- pristine iridium (111) substrate, surface Ir atom (bonded to H and 9 Ir; 0.1 Å above the adsorbate-free surface's top heavy atom) beside intact adsorbed GaMe3, 0.98 nm⁻² coverage: PBEsol ΔSCF on r2SCAN+rVV10 geometries (remark: its lab check passed, but had no case like this; at best metastable, as a reacted form is lower) E_B(Ir 4f7/2) (E_F = 0, calibrated to one experimental line) 60.54 eV, XPS chemical shift of Ir 4f7/2 from the substrate component -0.27 eV